| compound | system | functional | remark | indium-115 quadrupolar coupling C_Q [MHz] |
|---|---|---|---|---|
| low-density a-InGaZnO$_4$ (ρ = 5.24 g/cm³) | In atom (bonded to 4 O; to 5 O without the defect; 3.76 Å from the defect) at an O vacancy (charge +2; the missing O was bonded to 1 In, 1 Ga and 1 Zn; nearest metals In at 2.2 Å, Zn at 2.2 Å, Ga at 2.8 Å, Zn at 3.1 Å and In at 3.5 Å) | LAK on r2SCAN geometries | such values missed their lab check, which had only other elements; a learned potential made the glass; includes a lasting rearrangement of the glass; the sign means little, as η is near 1 | 153 |